Formula; Case; Functional; Remark; A_iso(¹⁷⁷Hf) [MHz]; Dipolar ¹⁷⁷Hf hyperfine coupling constant T (A∥ = a_iso + 2T) [MHz]
m-hafnium dioxide; molybdenum on the hafnium site, charge -3, spin 1/2, about C1 symmetry, nucleus: Hf with 7 O at 2.04 to 2.26 Å, 3.82 Å from the atom with the most spin; DD-PBE0 on HSE06 geometries; "hardly checked against measurements for such a metal; this charge is never the stable one; the isotropic part lacks core polarization"; 8.50; 0.44